Calculated properties

compound  functional  remark  result
Ag<sub>2</sub>BaSnS<sub>4</sub> (001)/rhombohedral Al<sub>2</sub>O<sub>3</sub> (01-12) heterointerface  r2SCAN+rVV10 with HSE06 band edges  -  VBM of Ag<sub>2</sub>BaSnS<sub>4</sub> relative to Al<sub>2</sub>O<sub>3</sub> 3.42 eV; CBM of Ag<sub>2</sub>BaSnS<sub>4</sub> relative to Al<sub>2</sub>O<sub>3</sub> -3.45 eV
ZnCl<sub>2</sub> (010)/SrS<sub>2</sub> (001) heterointerface, fit 2  r2SCAN+rVV10 with HSE06 band edges  -  VBM of ZnCl<sub>2</sub> relative to SrS<sub>2</sub> -2.72 eV; CBM of ZnCl<sub>2</sub> relative to SrS<sub>2</sub> 0.468 eV
ZnTe (110)/cubic LaAlO<sub>3</sub> (110) heterointerface  r2SCAN+rVV10 with HSE06 band edges  -  VBM of ZnTe relative to LaAlO<sub>3</sub> 2.54 eV; CBM of ZnTe relative to LaAlO<sub>3</sub> -0.292 eV
GdScO<sub>3</sub> (100)/RbCaF<sub>3</sub> (110) heterointerface  r2SCAN+rVV10 with HSE06 band edges  4f levels left out  VBM of GdScO<sub>3</sub> relative to RbCaF<sub>3</sub> 3.22 eV; CBM of GdScO<sub>3</sub> relative to RbCaF<sub>3</sub> 0.785 eV
Fm-3m Ar(100) on I-42m Ag2ZnSnS4(001)  r2SCAN+rVV10 with HSE06 band edges  -  VBM of Ar relative to Ag<sub>2</sub>ZnSnS<sub>4</sub> -5.53 eV; CBM of Ar relative to Ag<sub>2</sub>ZnSnS<sub>4</sub> 3.56 eV
YF<sub>3</sub> (010)/SnTe (100) heterointerface, fit 2  r2SCAN+rVV10 with HSE06 band edges  -  VBM of YF<sub>3</sub> relative to SnTe -6.70 eV; CBM of YF<sub>3</sub> relative to SnTe 3.36 eV
InF<sub>3</sub> (01-12)/RbErS<sub>2</sub> (10-14) heterointerface  r2SCAN+rVV10 with HSE06 band edges  4f levels left out  VBM of InF<sub>3</sub> relative to RbErS<sub>2</sub> -5.90 eV; CBM of InF<sub>3</sub> relative to RbErS<sub>2</sub> -2.62 eV
NaF (100)/Ca<sub>3</sub>AsN (100) heterointerface  r2SCAN+rVV10 with HSE06 band edges  -  VBM of NaF relative to Ca<sub>3</sub>AsN -6.92 eV; CBM of NaF relative to Ca<sub>3</sub>AsN 0.282 eV
Fm-3m KH(100) on P63/mmc WSe2(0001)  r2SCAN+rVV10 with HSE06 band edges  -  VBM of KH relative to WSe<sub>2</sub> 0.166 eV; CBM of KH relative to WSe<sub>2</sub> 3.26 eV
MgO (100)/K<sub>3</sub>AuO (110) heterointerface  r2SCAN+rVV10 with HSE06 band edges  -  VBM of MgO relative to K<sub>3</sub>AuO -0.962 eV; CBM of MgO relative to K<sub>3</sub>AuO 4.32 eV
zinc-blende BN (110)/Tm<sub>2</sub>O<sub>2</sub>S (0001) heterointerface  r2SCAN+rVV10 with HSE06 band edges  4f levels left out  VBM of BN relative to Tm<sub>2</sub>O<sub>2</sub>S -0.739 eV; CBM of BN relative to Tm<sub>2</sub>O<sub>2</sub>S 0.921 eV
AlP (110)/WSe<sub>2</sub> (0001) heterointerface  r2SCAN+rVV10 with HSE06 band edges  -  VBM of AlP relative to WSe<sub>2</sub> -1.30 eV; CBM of AlP relative to WSe<sub>2</sub> -0.451 eV